MgMn2Pd3 [Pmmm], compare: mixture by BEEF-vdW against the same mixture relaxed again → BEEF-vdW decomposition energy ΔEd (compound minus competing-phase mixture) 20 meV per atom
TaGdB4 [P6/mmm], compare: mixture by BEEF-vdW against the same mixture → BEEF-vdW decomposition energy ΔEd (compound minus competing-phase mixture) -42 meV per atom
RuCuO3 [P-1], compare: mixture by BEEF-vdW against the same mixture relaxed again → BEEF-vdW decomposition energy ΔEd (compound minus competing-phase mixture) 48 meV per atom
AlNiBaSi2 [R-3m], compare: mixture by BEEF-vdW against the same mixture relaxed again → BEEF-vdW decomposition energy ΔEd (compound minus competing-phase mixture) 6 meV per atom
Ti3FeCo4B2 [P4/mbm], compare: mixture by BEEF-vdW against the same mixture relaxed again → BEEF-vdW decomposition energy ΔEd (compound minus competing-phase mixture) -23 meV per atom
GeRu2O5 [C2/c], compare: mixture by BEEF-vdW against the same mixture relaxed again → BEEF-vdW decomposition energy ΔEd (compound minus competing-phase mixture) 123 meV per atom
Ru2IrO5 [C2/c], compare: mixture by BEEF-vdW against the same mixture relaxed again → BEEF-vdW decomposition energy ΔEd (compound minus competing-phase mixture) 172 meV per atom
WRuNbTe6 [P-1], compare: mixture by BEEF-vdW against the same mixture relaxed again → BEEF-vdW decomposition energy ΔEd (compound minus competing-phase mixture) -2 meV per atom
β-silylpotassium, compare: mixture by BEEF-vdW against the same mixture relaxed again (remark: relaxed again to a volume 9% larger than its try's) → BEEF-vdW decomposition energy ΔEd (compound minus competing-phase mixture) 15 meV per atom